r2SCAN run on N₂TaZr (P6̄m2) finished: bulk elastic modulus = 304 GPa
PBEsol run on ordered AlP₀.₅Sb₀.₅ (P3m1), pressurized to 0.5 GPa finished: V/N = 24 Å^3/atom